Computed values

B2GP-PLYP-D3(BJ)//ωB97X-D3(BJ) gives the pyridine-loss channel leading to SiF4⁻ in gas-phase DEA to SiF4·py (py: pyridine) (remark: not checked against measurements) a thermochemical threshold at 0 K of 0.78 eV.

rev-vdW-DF2 gives *SiI3 → *SiI2 + *I over Mo(321) (remark: this method missed its lab check; a reactant or product has no intact minimum; further bonds break past the saddle) an Ea from the adsorbed reactant of 0.02 eV.

GGA-PBEsol predicts that the band of the antisymmetric N-H stretch of NH2 bonded to Si (4 modes per cell) at the reacting site before the step N-H* + HfCl4 → N-HfCl3* + HCl on silicon (100)-(2×1) surface with one NH2 group and one hydrogen atom per dimer and the groups lined up on one side of the row (cell area 1.2 nm²) has a d_avg of the bonds involved in the stretching mode of 1.024 Å.

r2SCAN + Landauer transport predicts that the Σ29 (730)[001] symmetric tilt grain boundary in fcc Al (remark: this method missed its lab check) has a specific resistance of 0.396 fΩ m², a mean electron reflectance of 36.0 % and a ballistic Landauer conductance per unit area of 0.9110 ×10¹⁵ S/m².

r2SCAN-D4//ωB97X-D3(BJ) predicts that the gas-phase DEA reaction TiCl3(O2CH) + e⁻ → TiCl2(O2CH) + Cl⁻ (remark: not checked against measurements) has a thermochemical threshold at 0 K of 0.06 eV.

r²SCAN gives an O atom (bonded to 1 In, 1 Ga and 2 Zn; 3.93 Å from the defect) at an O vacancy holding one H (charge +1; as H on metal; the missing O was bonded to 1 In, 1 Ga and 2 Zn; nearest metals Zn at 1.6 Å, In at 2.0 Å, Ga at 2.5 Å, Zn at 3.1 Å and Zn at 3.3 Å) in In-Ga-Zn oxide (amorphous, 1:1:2 metal atomic ratio) (remark: not checked against measurements; a learned potential made the glass; includes a lasting rearrangement of the glass; without the cell's charged background, about 0.2 eV higher per unit of positive charge; with the core hole its sign may differ) an initial-state O 1s binding energy relative to the average for oxygen in the defect-free film of -0.06 eV and an initial-state chemical shift of the O 1s XPS binding energy from the same atom's defect-free value of 0.05 eV.

rev-vdW-DF2 predicts that the band of the O-H stretch of OH bonded to Al (2 modes per cell) on AlN(0001) with H2O on one quarter of the topmost Al atoms and OH on all the others (cell area 1.0 nm²) (remark: not checked against measurements; the slab has an unscreened polarization field) has an infrared band strength per cell for out-of-plane polarisation of 16 km/mol.

RPBE ΔSCF on r2SCAN+rVV10 geometries gives a C atom (bonded to 3 H and N; one of 6 alike) of intact adsorbed SiH(NMe2)3 on Rh(111) (clean surface) (adsorption density 1.01 nm⁻²) (remark: not checked against measurements; partly dissociated, with a bond stretched by over 18%; at best metastable, as a reacted form is lower) a C 1s CLS (ref.: C bonded to 3 H and N in SiH(NMe2)3 gas, WF of adsorbate-free surface added) of -1.17 eV.